DFT results

Sn5Se5S (space group C2/m) was studied in r²SCAN+rVV10, where its elastic modulus c46 equals -0.2 GPa.